Computed values

Formula, Case, Method, Remark, Result
an O vacancy in amorphous Ga-Zn oxide (Ga:Zn = 1:5), -, DD-PBE0, a learned potential made the glass; not checked against measurements, "standard deviation among samples of the (+2/0) adiabatic transition level, each charge's most stable site 0.20 eV"
clean Cu(111), "Sb atom (in H2Sb; bonded to 2 H, and to 3 Cu of the surface) of reacted SbH3 (split into H2Sb (on Cu) and H (on Cu)), at a coverage of 1.14/nm²", PBEsol ΔSCF on r2SCAN+rVV10 geometries, "its lab check passed, but had no case like this; its calibration, in a metal, may not carry over; other products may be lower", "Sb 3d5/2 core-level binding energy (CLBE, Fermi-level reference, aligned to one measured peak) 528.17 eV"